Computed values

## Cu4 La1 Sc1 in P6/mmm, (10-10) facet, 14.6 Å film
r2SCAN meta-GGA results
density of states N(E) averaged over approximately EF ± 0.2 eV: 0.623 states/eV per atom

## C4 Si1 Ta1 Ti2 in P3m1, B_C (next to 3 Si and 1 Ta), 1 in 16
r2SCAN meta-GGA results
density of states N(E) averaged over approximately EF ± 0.4 eV: 0.230 states/eV per atom